| crystal | method | remark | valence offset (film less substrate) [eV] | conduction offset (film less substrate) [eV] |
|---|---|---|---|---|
| orthorhombic SiSe2(010) covered by cubic Ag3PO4(100) | r2SCAN+rVV10 with HSE06 band edges | - | 0.524 | -0.364 |
| hexagonal CuAlO2(10-10) covered by orthorhombic InGaN2(100) [wurtzite (11-20)], fit 2 | r2SCAN+rVV10 with HSE06 band edges | - | 1.21 | -0.702 |
| P63mc MgTe(11-20) on Fm-3m BaO(100) | r2SCAN+rVV10 with HSE06 band edges | - | 0.508 | 0.395 |
| rhombohedral TlBiS2(10-14) covered by cubic PbSe(110) | r2SCAN+rVV10 with HSE06 band edges | - | 0.0677 | -0.0183 |
| tetragonal HfO2(100) covered by fergusonite NdNbO4(010) | r2SCAN+rVV10 with HSE06 band edges | 4f levels left out | -0.759 | -1.88 |
| chalcopyrite MgGeAs2(110) covered by tetragonal CuInSe2(110) | r2SCAN+rVV10 with HSE06 band edges | - | -0.0450 | -0.817 |
| cubic BaSnO3(100) covered by tetragonal CaHI(001) | r2SCAN+rVV10 with HSE06 band edges | - | -0.671 | 0.658 |
| cubic Si(110) covered by γ-AgI(110) | r2SCAN+rVV10 with HSE06 band edges | - | -0.180 | 0.980 |
| Pm-3m RbCaF3(110) on Pm-3m KHgF3(110) | r2SCAN+rVV10 with HSE06 band edges | - | -2.39 | 4.16 |
| orthorhombic InPO4(010) covered by rhombohedral KHoS2(0001) | r2SCAN+rVV10 with HSE06 band edges | 4f levels left out | 3.94 | 2.59 |
| 4H SiC(11-20) covered by scheelite CaWO4(001) | r2SCAN+rVV10 with HSE06 band edges | - | -2.75 | -0.308 |
| β-Ba2TiO4(001) covered by monoclinic InTaO4(11-1), fit 2 | r2SCAN+rVV10 with HSE06 band edges | - | -0.841 | -1.25 |
| orthorhombic P(010) covered by orthorhombic CaB2O4(101) | r2SCAN+rVV10 with HSE06 band edges | - | -3.80 | 3.03 |
| tetragonal CuGaS2(103) covered by trigonal SrSb2O6(11-20) | r2SCAN+rVV10 with HSE06 band edges | - | -3.56 | -0.893 |
| Pbcn Rh2S3(100) on Pm-3m BaSnO3(110), fit 2 | r2SCAN+rVV10 with HSE06 band edges | - | 2.37 | 0.933 |
| zinc-blende BeTe(100) covered by cubic BaO(100), fit 2 | r2SCAN+rVV10 with HSE06 band edges | - | -2.18 | -1.34 |
| cubic CaS(100) covered by cubic KTaO3(110), fit 2 | r2SCAN+rVV10 with HSE06 band edges | - | -2.24 | -2.21 |
| cubic KHgF3(100) covered by orthorhombic BaTiO3(100) | r2SCAN+rVV10 with HSE06 band edges | - | -0.120 | 1.23 |
| P-43m Cu3TaS4(110) on F-43m GaAs(110) | r2SCAN+rVV10 with HSE06 band edges | - | -0.717 | 0.824 |
| cubic SrTiO3(110) covered by monoclinic Cu2GeSe3(010) | r2SCAN+rVV10 with HSE06 band edges | - | 2.87 | 0.0188 |
| cubic CdTe(110) covered by tetragonal AlGaAs2(112) [zincblende (110)] | r2SCAN+rVV10 with HSE06 band edges | - | 0.195 | 0.653 |
| cubic Ba2MgWO6(100) covered by cubic AlAs(110), fit 3 | r2SCAN+rVV10 with HSE06 band edges | - | 3.22 | 0.915 |
| cubic Si(110) covered by rhombohedral RbIO3(11-20), fit 2 | r2SCAN+rVV10 with HSE06 band edges | - | -2.21 | 0.266 |
| hexagonal WSe2(0001) covered by cubic ScF3(110) | r2SCAN+rVV10 with HSE06 band edges | - | -7.81 | -0.430 |